Calculated properties

* (CH3)3CNH2 on CH2CHCH2-precovered Mo(110) (2.7 CH2CHCH2/nm²), in-plane cell area 1.12 nm²: rev-vdW-DF2 shortest N–Mo bond length between adsorbate and surface 2.37 Å, maximum C–C bond distance in the adsorbate 1.54 Å, intramolecular C–N bond length of the adsorbed species 1.51 Å